[r2SCAN+rVV10] trigonal Cs2CeHoSe4 (P-3m1, #164) (remark: 4f levels left out): calculated band gap = 0.72 eV
[HSE06] monoclinic CsRb2Tl3Cl6 (C2/m, #12): calculated band gap = 4.35 eV
[GW (G0W0@r2SCAN)] trigonal CsScMo2O8 (P-3m1, #164): calculated band gap = 6.41 eV
[HSE06] monoclinic C13H13NO2S (P2_1, #4): calculated band gap = 3.29 eV
[HSE06] CsNa2TeCl (Cmcm): calculated band gap = 3.18 eV
[HSE06] γ-LiAlSiO4: calculated band gap = 7.04 eV
[HSE06] orthorhombic ordered TlI0.25Cl0.75 (Cmmm, #65): calculated band gap = 2.58 eV
[HSE06] rhombohedral SrGa2Sb2O7 (R32, #155): calculated band gap = 4.33 eV
[r2SCAN+U] TlSrCeCl6 (P-31c): calculated band gap = 2.16 eV
[r²SCAN] Mo2Fe6P3 (Pmmn): calculated band gap = 0.00 eV
[HSE06] monoclinic La5O4(TeO3)2Br3 (C2/m, #12): calculated band gap = 4.72 eV
[HSE06] monoclinic La2TiVO6 (P2_1/c, #14): calculated band gap = 1.73 eV